Computed values

At the HSE level, an O-vacancy–H complex near the interface of HfO₂ on SiO₂ on Si(001) (model 2) (depth 2.6 Å into a-SiO₂ above interface 1, the upper Si(001) face) (remark: one site in one model; not checked against measurements) shows a binding energy of H referenced to interstitial H (2.7 Å into the amorphous SiO₂), Fermi energy at the VBM of Si, positive = bound of 0.05 eV, an energy gained by binding H, relative to interstitial H 2.7 Å into a-SiO₂, for EF at the centre of the Si gap of 0.28 eV and an Eb (>0 bound) vs. interstitial H at 2.7 Å in a-SiO₂, EF = E_CBM(Si) of 0.25 eV.